Simulation summary

- heavily Tl-doped diamond (Fd-3m, doping concentration 2.8 × 10²¹ cm⁻³, 1.56% of C lattice sites), periodic array of neutral dopants, at the undoped r2SCAN lattice, no spin-orbit coupling: DFT-r2SCAN (remark: not checked against measurements; the valence band edge is ill-defined) computed mean energy of the majority-spin Tl p level in the gap relative to the VBM 0.55 eV, computed minimum energy of the majority-spin Tl p impurity band in the band gap, measured from the valence-band edge 0.22 eV, computed majority-spin Tl p gap-level top, E − E_VBM 0.91 eV, fractional occupation of the in-gap Tl p level in the majority spin channel 100 %, Tl weight of the majority-spin Tl p gap level 27 %